* K5Sn2Bi2H3 (P3m1): r²SCAN with spin-orbit coupling valley splitting energy at the top of the valence band with the r2SCAN meta-GGA 0.000 meV
* Sb2TeSe2 (Cm): r²SCAN with spin-orbit coupling valley splitting energy at the top of the valence band with the r2SCAN meta-GGA 0.000 meV
* rhombohedral Ba$_4$SbTe$_2$F$_7$ (R3m, no. 160): r²SCAN with spin-orbit coupling valley splitting energy at the top of the valence band with the r2SCAN meta-GGA 122 meV
* orthorhombic CsTaSe$_3$ (Cmc2$_1$, no. 36): r²SCAN with spin-orbit coupling valley splitting energy at the top of the valence band with the r2SCAN meta-GGA 0.000 meV
* tetragonal KAlTe$_2$ (I$\bar{4}$2d, no. 122): r²SCAN with spin-orbit coupling valley splitting energy at the top of the valence band with the r2SCAN meta-GGA 0.000 meV
* cubic Na$_2$PtI$_6$ (Fm$\bar{3}$m, no. 225): r²SCAN with spin-orbit coupling valley splitting energy at the top of the valence band with the r2SCAN meta-GGA 0.000 meV
* rhombohedral LiAgGe$_2$Te$_3$ (R3m, no. 160): r²SCAN with spin-orbit coupling valley splitting energy at the top of the valence band with the r2SCAN meta-GGA 48 meV